[r²SCAN] Hf2ZrS2Se4 (C2/m) (remark: doubtful: it includes the strain energy of another functional's geometry): formation enthalpy = -1.65 eV per atom
[PET-MAD-S 1.6 (machine-learned potential)] indium gallium antimonide InGa5Sb6 (P-4m2): formation enthalpy = -0.23 eV per atom
[PET-OMat-S (machine-learned potential)] Fe3Cu3Sb2As (P-6) (remark: not the ground state): formation enthalpy = 0.27 eV per atom
[r2SCAN+SOC] scandium aluminum gallium nitride Sc2AlGaN4 (C2/m): formation enthalpy = -1.44 eV per atom
[WC] InNiSn (F-43m): formation enthalpy = -0.24 eV per atom
[SevenNet-l3i5 (machine-learned potential)] TaRuIrAl intermetallic (Pmmm): formation enthalpy = -0.67 eV per atom
[PET-OMat-S (machine-learned potential)] titanium ruthenium zinc germanide TiRu4Zn2Ge (P4/mmm): formation enthalpy = -0.24 eV per atom
[GGA-PBEsol] Cs4Ba3SrBi4 (I-42m): formation enthalpy = -0.71 eV per atom
[r²SCAN] rubidium scandium chloride Rb3ScCl6 (R-3): formation enthalpy = -2.37 eV per atom
[r²SCAN] BaCdPt2Al intermetallic (I-4m2): formation enthalpy = -0.74 eV per atom
[N12] lanthanum iron antimonide La3FeSb (P4mm): formation enthalpy = -0.52 eV per atom
[DFT-LDA] tungsten molybdenum titanium carbide WMoTiC3 (P-6) (remark: doubtful: it includes the strain energy of another functional's geometry): formation enthalpy = -0.16 eV per atom
[rSCAN] Ti2SnN (R-3m) (remark: doubtful: it includes the strain energy of another functional's geometry): formation enthalpy = -1.16 eV per atom
[MACE-MPA-0 (machine-learned potential)] TaNb3N4O4 (Cm): formation enthalpy = -1.81 eV per atom
[MACE-MPA-0 (machine-learned potential)] strontium calcium tin oxide SrCaSnO4 (Pmc21): formation enthalpy = -2.57 eV per atom
[r2SCAN-L] yttrium palladium germanide Y2PdGe (Amm2): formation enthalpy = -0.92 eV per atom